Simulation summary

We ran r2SCAN+rVV10 on Ca2LaInTe4 in P2/m, No. 10 and found that its ω_p is 0.25 eV, its r.m.s. Fermi speed is 1.75 ×10⁵ m/s, its minimum unscreened plasma frequency is 0.11 eV, its highest plasma frequency ω_p in any direction is 0.31 eV and its ρλ product along the best axis is 996 ×10⁻¹⁶ Ω m².
When HfZr2As3 in Immm, No. 71 is calculated with r²SCAN, the ω_p is 5.59 eV, the r.m.s. Fermi speed is 7.29 ×10⁵ m/s, the ρ_0λ product is 11.9 ×10⁻¹⁶ Ω m², the minimum unscreened plasma frequency is 4.94 eV, the highest plasma frequency ω_p in any direction is 6.24 eV and the ρλ product along the best axis is 9.86 ×10⁻¹⁶ Ω m².
We ran r2SCAN+rVV10 on Pb2AsAt in R-3m, No. 166 and found that its bulk resistivity times mean free path along the axis where the product is largest is 420 ×10⁻¹⁶ Ω m².
We ran r2SCAN+rVV10 on Rb2U2NpS6 in C2/m, No. 12 and found that its U–S nearest-neighbor distance is 2.76 Å, its Np–S nearest-neighbor distance is 2.81 Å and its Rb–S nearest-neighbor distance is 3.34 Å.
When KCmO2 in R-3m is calculated with r2SCAN shifted to the HSE06 gap, the direct absorption edge (α = 1 μm⁻¹) is 4.28 eV, the computed onset–gap separation (E_onset − E_gap) is 0.26 eV, the direct absorption edge (α = 10 μm⁻¹) is 4.66 eV, the coefficient of direct absorption for 589 nm light is 0.00 per μm and the limiting efficiency of a 0.5-micrometre-thick solar cell based on the direct absorption spectrum is 0.0 %.
When TiNiPtAl in F-43m, No. 216 is calculated with r²SCAN, the CIELAB lightness L* is 74, the CIE 1976 a* coordinate is 2, the b* is -1 and the C* (CIELAB color) is 2.
We ran r2SCAN+U on Ni3O2(BO3) in Pbam, No. 55 and found that its mean Bader charge on nickel atoms is 1.40 e, its mean Bader charge on boron atoms is 2.41 e and its mean Bader charge on oxygen atoms is -1.32 e.
When MgFeInO4 in Imma, No. 74 is calculated with HSE, the computed E_gap is 4.14 eV.
When Rb2Hg2PdCl8 in C2/m, No. 12 is calculated with HSE, the computed E_gap is 3.29 eV.
We ran r2SCAN+rVV10 on C12H8CoCuN8O4 in C2/c, No. 15 and found that its 44 component of the elastic stiffness tensor in Voigt notation is 5.9 GPa, its 55 component of the elastic stiffness tensor in Voigt notation is 11.3 GPa, its 66 component of the elastic stiffness tensor in Voigt notation is 34.1 GPa, its 15 component of the elastic stiffness tensor in Voigt notation is -15.7 GPa, its 25 component of the elastic stiffness tensor in Voigt notation is -5.2 GPa and its 35 component of the elastic stiffness tensor in Voigt notation is -6.2 GPa.
When Ca2Mn2O5 in Pbam, No. 55 is calculated with HSE, the max. abs. magnetic moment per Mn atom (within atomic spheres) is 3.16 μ_B.
We ran r²SCAN on Ba2RhPd3In4 in P-4m2, No. 115 and found that its ΔE_f is -0.63 eV per atom.
We ran r2SCAN+rVV10 on Ba2PdAgSb2 in P-6m2, No. 187 and found that its 11 component of the elastic stiffness tensor in Voigt notation is 103 GPa, its 12 component of the elastic stiffness tensor in Voigt notation is 55.9 GPa, its 13 component of the elastic stiffness tensor in Voigt notation is 26.1 GPa, its 33 component of the elastic stiffness tensor in Voigt notation is 69.4 GPa and its 44 component of the elastic stiffness tensor in Voigt notation is 26.1 GPa.
We ran r2SCAN+rVV10 on GdSbTe in P4/nmm, No. 129 and found that its volume per atom is 28.3 Å³/atom.
When CaGeBr4 in C2 is calculated with r2SCAN+rVV10, the b-axis electron effective mass is 0.29 m0, the electron effective mass along an axis tilted 16 degrees from [10−1] is 0.84 m0 and the electron effective mass along an axis tilted 25 degrees from [101] is 2.0 m0.
We ran r2SCAN+rVV10 on RbAgPbCl4 in P2_1/m, No. 11 and found that its E_hull is 67 meV atom⁻¹, its cohesive energy is 3.19 eV per atom, its density is 4.58 g cm⁻³ and its spin-orbit-corrected formation energy per atom is -1.380 eV per atom.
We ran HSE on ScTiN in Pnma, No. 62 and found that its computed E_gap is 0.00 eV.
We ran r²SCAN on MgPdZn11 in C2/m, No. 12 and found that its interband ε_2 at 3 eV is 12 and its interband ε_2 at 5 eV is 3.3.
When CaSc4 in I4/mmm is calculated with r²SCAN, the ΔE_f is 0.11 eV per atom.
When Ce2EuS2F4 in I4/mmm, No. 139 is calculated with r²SCAN, the saturation magnetization is 0.65 T and the spin polarization P at the Fermi energy is 95 %.
When RbGeIO6 in P312, No. 149 is calculated with r²SCAN, the effective hole mass parallel to the ab plane is 15 m0 and the m_h* along c is 30 m0.
When TaNbP2 in Imm2 is calculated with r²SCAN, the Nb–P nearest-neighbor distance is 2.53 Å and the Ta–P nearest-neighbor distance is 2.53 Å.
We ran r²SCAN on GdAcO3 in Pnma, No. 62 and found that its Gd–O nearest-neighbor distance is 2.29 Å and its Ac–O nearest-neighbor distance is 2.47 Å.
In experiments on In2Se3 (phase not stated), the electron mass is 0.24 m_e. When indium(III) selenide (In2Se3) in C2/m, No. 12 is calculated with r2SCAN+rVV10, the CBM effective mass is 0.14 m0.
When Ni5RuPt4 in P4/mmm is calculated with r²SCAN, the density of states at the Fermi level with spin-orbit coupling is 0.96 per eV per atom and the E_coh (SOC) is 5.01 eV per atom.
We ran r2SCAN+rVV10 on BaPtCuBi2 in P21/m and found that its DOS(E_F) is 0.37 per eV per atom.
We ran r²SCAN on SmGa2 in P6/mmm and found that its CIELAB lightness L* is 73, its CIE 1976 a* coordinate is -7, its b* is 0.00 and its C* (CIELAB color) is 7.
When TlAgCa2Cl6 in R3, No. 146 is calculated with r2SCAN+rVV10 shifted to the HSE06 gap, the direct absorption edge (α = 1 μm⁻¹) is 5.00 eV, the computed onset–gap separation (E_onset − E_gap) is 0.04 eV, the direct absorption edge (α = 10 μm⁻¹) is 5.45 eV, the coefficient of direct absorption for 589 nm light is 0.00 per μm and the limiting efficiency of a 0.5-micrometre-thick solar cell based on the direct absorption spectrum is 0.0 %.
We ran r²SCAN on BaIrGe2 in Cmcm and found that its interband ε_2 at 0.5 eV is 50, its interband ε_2 at 0.75 eV is 29, its interband ε_2 at 1 eV is 22, its interband ε_2 at 1.25 eV is 17, its interband ε_2 at 1.5 eV is 13 and its interband ε_2 at 2 eV is 11.
When Th6As2P3S in C2/m, No. 12 is calculated with r2SCAN+rVV10, the interband ε_2 at 0.5 eV is 70, the interband ε_2 at 0.75 eV is 29, the interband ε_2 at 1 eV is 12, the interband ε_2 at 1.25 eV is 6.2, the interband ε_2 at 1.5 eV is 4.4 and the interband ε_2 at 2 eV is 3.5.
We ran r²SCAN on ScAsSe in Pnma, No. 62 and found that its m_e*[100] is 0.37 m0, its b-axis electron effective mass is 0.59 m0 and its conduction-band effective mass along c is 0.64 m0.
When Ag4ZnGa in Pmm2 is calculated with r²SCAN, the bulk resistivity times mean free path along the axis where the product is largest is 14.0 ×10⁻¹⁶ Ω m².